DFT results

Ir(111)/AlN(10−10) interface; r2SCAN+rVV10 (remark: this method failed its lab check); work of interfacial separation per unit area 2.86 J/m2; work of adhesion W_ad (at most 2γ_metal) 2.86 J/m2; wetting angle 91 degrees
tetragonal ZrS(001) covered by bcc Nb(100); r2SCAN+rVV10; interface separation energy 2.61 J/m2; shortest interatomic distance across the interface 2.41 angstrom; contact potential difference V_CPD 0.46 eV
rhombohedral Sb2Te3(0001) covered by cubic Sr3SnO(100); r2SCAN+rVV10 (remark: this method failed a lab check: work of separation); interface separation energy 1.17 J/m2
hexagonal LaZn5(0001) covered by L12 NbRh3(111); r2SCAN+rVV10; interface separation energy 4.27 J/m2; shortest interatomic distance across the interface 2.57 angstrom; contact potential difference V_CPD 0.40 eV